Calculated properties

Compound; Space group; Case; Functional; Remark; Result; measured
15R-zinc monosulfide; R3m, no. 160; uniaxial [0001] strain of +1.5%, laterally clamped; PBEsol; -; "hole effective mass m_h* harmonically averaged over directions 0.420 mₑ; strain energy 1.722 meV atom⁻¹; uniaxial stress (+ tensile, − compressive) 2.174 GPa"; unstrained ZnS (phase not stated): hole mass 0.58 m_e (300 K, zincblende and wurtzite not distinguished)
magnesium cadmium tin oxide MgCd2SnO4; Imm2, no. 44; -; r2SCAN; -; theoretical minimum direct energy gap 1.624 eV; -
NpCl4; I41/amd; -; HSE06; -; maximum local spin moment 2.890 μB; -
V4RhPt intermetallic; F-43m, no. 216; +3.6% (001) biaxial strain, out-of-plane dimension fixed; LDA; -; average DOS within approximately ±0.2 eV of the Fermi level 1.015 states/eV per atom; -
pseudobrookite-type magnesium dititanate; -; shear strain of +5.4% between the [010] and [100] directions; r2SCAN; doubtful; hole effective mass m_h* harmonically averaged over directions 1.082 mₑ; -
MnCrB8; P2/m; -; PBEsol; -; bulk modulus B_0 284 GPa; -
Ti2AlSi2; Immm; -; PBEsol; -; bulk modulus B_0 143 GPa; -
strontium lead nitride SrPb2N2; P-3m1, no. 164; -; WC; -; cell volume per atom 20.2 Å3/atom; -
Ga2As2Se3Te3; P2/m, no. 10; in the unit cell of Ga2Sb2Se3Te3; r²SCAN+D3(BJ); -; bulk modulus B_0 15 GPa; -
Na3TaO4; I-42m; -; r2SCAN; -; m_e* 0.60 mₑ; -
Lu3AlO6; Cmc21; +2.4% biaxial strain in the (100) plane; r2SCAN; -; theoretical bandgap 4.66 eV; -
B2Al5P7; R3m, no. 160; under an applied pressure of 6 GPa; r2SCAN; -; "length of lattice vector a 3.613 angstrom; lattice constant c 63.39 angstrom; theoretical density 2.596 g/cm3; mean NN distance 2.164 angstrom; minimum distance from P to its nearest neighbors 1.950 angstrom; largest P–ligand distance in the first coordination shell 2.326 angstrom"; -
In5Al2N3As4; R3m, no. 160; -; r2SCAN; -; average DOS within approximately ±0.4 eV of the Fermi level 0.071 states/eV per atom; -
TaRh2; Cmmm; -; r2SCAN; -; cell volume per atom 14.9 Å3/atom; -
Ni2In; Fd-3m; -; RPA@r²SCAN; -; E_f -0.05 eV atom⁻¹; -
CrAu5 intermetallic; C2/m, no. 12; uniaxial strain ε = -1% along [001]; BEEF-vdW; -; theoretical bandgap 0.00 eV; -